Computed values

Crystal  Method  Phonon thermal conductivity κph in the direction where it is highest, from the Boltzmann equation with r2SCAN at 300 K [W/(m·K)]
defect chalcopyrite CdAl2Se4  r2SCAN+rVV10  4.92